First-principles data

Task: estimate the DFT-LDA result for Ga4ZnP4S in R3m, No. 160.
Answer: directional harmonic mean hole mass ⟨1/mh*⟩⁻¹ 0.226 m0